Computed values

compound, system, method, remark, result
"In-Ga-Zn oxide (amorphous, 2:1:2 metal atomic ratio)", "Zn atom (bonded to 4 O; 3.38 Å from the defect) at an O vacancy (charge 0; the missing O was bonded to 1 In, 1 Ga and 2 Zn; nearest metals Zn at 1.6 Å, Ga at 1.8 Å, Zn at 1.8 Å, In at 2.9 Å and Zn at 3.4 Å)", DFT-r2SCAN, such values missed their lab check; a learned potential made the glass, electric quadrupole interaction constant C_Q(⁶⁷Zn) 36.2 MHz; EFG asymmetry parameter η 0.36
amorphous GaZnO_x (Ga/Zn = 1/5), "Zn atom (bonded to 5 O at 1.95 to 2.28 Å), quenched structure 1, no defects", DFT-r2SCAN, such values missed their lab check; a learned potential made the glass, electric quadrupole interaction constant C_Q(⁶⁷Zn) -26.1 MHz; EFG asymmetry parameter η 0.75
InGaZnO4 in a low-density amorphous state at 4.75 g/cm³, "Zn atom (bonded to 4 O; 3.59 Å from the defect) at an O vacancy (charge 0; the missing O was bonded to 3 In and 1 Ga; nearest metals In at 1.6 Å, In at 2.2 Å, In at 2.5 Å, Ga at 2.6 Å and Zn at 3.4 Å)", LAK on r²SCAN geometries, such values missed their lab check; a learned potential made the glass, electric quadrupole interaction constant C_Q(⁶⁷Zn) 32.2 MHz
"In-Ga-Zn oxide (amorphous, 2:2:1 metal atomic ratio)", "Zn atom (neighbours O at 1.92, 1.94, 1.97 and 1.99 Å; nearest metal Ga at 3.16 Å; 2.46 Å from the defect) at interstitial H (charge +1; as a hydroxyl; nearest metals Zn at 2.5 Å, Zn at 2.7 Å, Ga at 2.8 Å, In at 2.8 Å and In at 2.9 Å)", DFT-r2SCAN, such values missed their lab check; a learned potential made the glass, electric quadrupole interaction constant C_Q(⁶⁷Zn) -12.6 MHz; EFG asymmetry parameter η 0.80
amorphous In-Zn oxide (In:Zn = 1:2), "Zn atom (bonded to 4 O at 1.94 to 2.07 Å), defect-free, quenched sample 2", r²SCAN with semicore states, such values missed their lab check; a learned potential made the glass, electric quadrupole interaction constant C_Q(⁶⁷Zn) -20.6 MHz
"In-Ga-Zn oxide (amorphous, 4:2:3 metal atomic ratio)", "Zn atom (bonded to 4 O; to 5 O without the defect; 2.50 Å from the defect) at interstitial H (charge +1; as a hydroxyl; nearest metals Ga at 2.4 Å, Zn at 2.5 Å, In at 2.5 Å, Zn at 2.7 Å and In at 2.7 Å)", LAK on r²SCAN geometries, such values missed their lab check; a learned potential made the glass, electric quadrupole interaction constant C_Q(⁶⁷Zn) 18.2 MHz
"In-Ga-Zn oxide (amorphous, 1:1:4 metal atomic ratio)", "Zn atom (bonded to 4 O at 1.95 to 2.02 Å), quenched structure 3, no defects", DFT-r2SCAN, such values missed their lab check; a learned potential made the glass, electric quadrupole interaction constant C_Q(⁶⁷Zn) 16.4 MHz; EFG asymmetry parameter η 0.26
"In-Ga-Zn oxide (amorphous, 3:1:1 metal atomic ratio)", "Zn atom (bonded to 4 O; 3.30 Å from the defect) at an O vacancy (charge +2; the missing O was bonded to 2 In, 1 Ga and 1 Zn; nearest metals Zn at 2.1 Å, In at 2.4 Å, Ga at 2.5 Å, In at 2.7 Å and Zn at 3.3 Å)", HSE06 on r²SCAN geometries, such values missed their lab check; a learned potential made the glass; includes a lasting rearrangement of the glass, electric quadrupole interaction constant C_Q(⁶⁷Zn) 20.4 MHz